According to DFT (PBEsol), a neutral Ag vacancy (site 3 of 4) in Ag4CuIn3 (P3m1) (32-atom cell, from the pure elements) (remark: doubtful: the cell's symmetry or starting geometry may have kept it from a lower structure) has a formation energy of 0.8 eV. According to DFT (r2SCAN), a neutral Nb vacancy in NbIrNi4 (F-43m) (24-atom cell, from the pure elements) has a formation energy of 4.9 eV. At the DFT (PBEsol) level, a neutral v(Au) center in InAuCuBi (P3m1) (36-atom cell, from the pure elements) shows a formation energy of 0.9 eV. According to rev-vdW-DF2, a neutral v(Te) center (site 1 of 4) in CdHg5Se2Te4 (Cm) (36-atom cell, from the pure elements) (remark: doubtful: it includes the strain energy of another functional's geometry) has a formation energy of 0.8 eV. According to r2SCAN+rVV10, a neutral Ga(Sb) center (site 1 of 7) in Ga5Al2Sb7 (R3m) (42-atom cell, from the pure elements) (remark: doubtful) has a formation energy of 1.3 eV. According to DFT (PBEsol), a neutral Au(As) center in SrAuAs (P-6m2) (24-atom cell, from the pure elements) has a formation energy of 1.1 eV. At the rev-vdW-DF2 level, a neutral La vacancy in La2Rh3PtP4 (C222) (30-atom cell, from the pure elements) (remark: doubtful: it includes the strain energy of another functional's geometry) shows a formation energy of 5.2 eV. At the r2SCAN+SOC level, a neutral N(i) center in Ta2PdC (R-3m) (28-atom cell, from the pure elements) shows a formation energy of -0.1 eV.